DFT results

With B3LYP-D4/C-PCM with no outer waters, we obtain for aqueous-phase [Ag(CH2N5)(OH)]− (linear, singlet, ligand bound by 1 ring N; ligand, in any protonation state: 5-aminotetrazolate) a bond length from Ag to the ligand's ring N of 2.085 Å and a bond length from Ag to hydroxide of 2.072 Å.